{"formula": "Ge substituting for one Ni atom at a depth of 2.1 Å in Al/Ni-terminated NiAl(110)", "xc": "rev-vdW-DF2", "remark": "metastable, as a structure with a displaced host atom lies lower", "height of Ge above the clean surface's top atoms [Å]": -1.82, "displacement of Ge from the lattice site [Å]": 0.32, "distance from Ge to the nearest Ni [Å]": 2.56, "distance from Ge to the nearest Al [Å]": 2.59, "Bader charge of Ge [e]": -1.16, "largest displacement of a host atom [Å]": 0.38}
{"formula": "Ge in place of one Co atom 3.8 Å below the Si-terminated CoSi2(111) surface", "xc": "rev-vdW-DF2", "height of Ge above the clean surface's top atoms [Å]": -3.62, "displacement of Ge from the lattice site [Å]": 0.15, "distance from Ge to the nearest Si [Å]": 2.51, "Bader charge of Ge [e]": -0.76, "largest displacement of a host atom [Å]": 0.43}
{"formula": "one germanium atom replacing aluminum in the outermost plane of the aluminum-terminated (110) face of gamma-TiAl", "case": "indices of the four-atom cell", "xc": "rev-vdW-DF2", "height of Ge above the clean surface's top atoms [Å]": -0.16, "displacement of Ge from the lattice site [Å]": 0.16, "distance from Ge to the nearest Al [Å]": 2.63, "distance from Ge to the nearest Ti [Å]": 2.71, "Bader charge of Ge [e]": -1.37, "largest displacement of a host atom [Å]": 0.05}
{"formula": "Ge_Mo in the first atomic plane of stepped Mo(321)", "xc": "rev-vdW-DF2", "height of Ge above the clean surface's top atoms [Å]": 0.14, "displacement of Ge from the lattice site [Å]": 0.15, "distance from Ge to the nearest Mo [Å]": 2.71, "Bader charge of Ge [e]": -0.48, "largest displacement of a host atom [Å]": 0.07}
{"formula": "Ge_Al in Al3Ta(110) (Al termination, depth 4.0 Å)", "xc": "rev-vdW-DF2", "height of Ge above the clean surface's top atoms [Å]": -3.97, "displacement of Ge from the lattice site [Å]": 0.01, "distance from Ge to the nearest Ta [Å]": 2.64, "distance from Ge to the nearest Al [Å]": 2.89, "Bader charge of Ge [e]": -0.91, "largest displacement of a host atom [Å]": 0.07}
{"formula": "Ge in place of one Ni atom 1.7 Å below the Ni/Si-terminated NiSi(111) surface", "case": "axes b < a < c", "xc": "rev-vdW-DF2", "remark": "metastable, as the impurity lies over 1 eV lower away from the site", "height of Ge above the clean surface's top atoms [Å]": -1.26, "displacement of Ge from the lattice site [Å]": 0.48, "distance from Ge to the nearest Si [Å]": 2.48, "distance from Ge to the nearest Ni [Å]": 2.53, "Bader charge of Ge [e]": -0.13, "largest displacement of a host atom [Å]": 0.58}
{"formula": "substitutional Ge at the Si site 2.1 Å below the Ru/Si-terminated CsCl-type RuSi(110) surface", "xc": "rev-vdW-DF2", "height of Ge above the clean surface's top atoms [Å]": -2.10, "displacement of Ge from the lattice site [Å]": 0.00, "distance from Ge to the nearest Ru [Å]": 2.47, "distance from Ge to the nearest Si [Å]": 2.94, "Bader charge of Ge [e]": 0.45, "largest displacement of a host atom [Å]": 0.04}
{"formula": "Ge in place of one Pt atom 4.6 Å below the Pt(111) surface", "xc": "rev-vdW-DF2", "height of Ge above the clean surface's top atoms [Å]": -4.53, "displacement of Ge from the lattice site [Å]": 0.05, "distance from Ge to the nearest Pt [Å]": 2.71, "Bader charge of Ge [e]": 0.81, "largest displacement of a host atom [Å]": 0.04}
{"formula": "Ge_Al defect 4.1 Å beneath the Al/Co-terminated (110) surface of CoAl", "xc": "rev-vdW-DF2", "height of Ge above the clean surface's top atoms [Å]": -4.12, "displacement of Ge from the lattice site [Å]": 0.00, "distance from Ge to the nearest Co [Å]": 2.40, "distance from Ge to the nearest Al [Å]": 2.87, "Bader charge of Ge [e]": -0.03, "largest displacement of a host atom [Å]": 0.04}
{"formula": "Ge in place of one Si atom 2.7 Å below the Si-terminated hexagonal MoSi2(10-11) surface", "xc": "rev-vdW-DF2", "height of Ge above the clean surface's top atoms [Å]": -2.70, "displacement of Ge from the lattice site [Å]": 0.03, "distance from Ge to the nearest Mo [Å]": 2.55, "distance from Ge to the nearest Si [Å]": 2.61, "Bader charge of Ge [e]": -0.20, "largest displacement of a host atom [Å]": 0.10}
{"formula": "substitutional Ge impurity at a lattice site 1.5 Å beneath the (100) surface of W", "xc": "rev-vdW-DF2", "height of Ge above the clean surface's top atoms [Å]": -1.36, "displacement of Ge from the lattice site [Å]": 0.31, "distance from Ge to the nearest W [Å]": 2.50, "Bader charge of Ge [e]": -0.34, "largest displacement of a host atom [Å]": 0.19}